DFT (PBEsol) gives CsScS2 [P6_3/mmc, No. 194] an energy of formation of -1.76 eV per atom.
CHGNet 0.3.0 (machine-learned potential) gives CrTeO6 [P4/mmm, No. 123] an elastic constant C44 of 39.94 GPa, a Poisson's ratio (Hill average) of 0.247, a longitudinal speed of sound in a polycrystal of 7.551 km/s, a transverse speed of sound in a polycrystal of 4.375 km/s and an elastic Debye temperature of 608.2 K.
HSE06+D3(BJ) gives Sc2Bi2Sb2S9 [Cm] a calculated smallest direct gap of 1.741 eV.
PBEsol+DMFT predicts that Cs2LiRhF6 [P-3m1, No. 164] (uniaxially strained by -2% along [11-20]) has a largest lasting moment of a d shell in the paramagnet of 0.040 μB and a largest instantaneous moment of a d shell of 0.807 μB.
PET-OMat-S (machine-learned potential) predicts that Co3Ni2Cu [P3m1, No. 156] has a volume of 11.0 Å³ per atom.
hybrid DFT (HSE06) gives SnSi4 [I4_1/amd, No. 141] an elastic Debye temperature of 472.4 K.
DFT (LDA) predicts that Mn2Cu9Sb [P4/mmm, No. 123] (under an applied pressure of 3 GPa) has a net moment of 0.64 μB per atom.
GW (G0W0 from HSE06) predicts that B-Ta2O5 [C2/c] has a calculated band gap of 5.06 eV. As measured, Ta2O5 (phase not stated) has a band gap of 4.2 eV (300 K).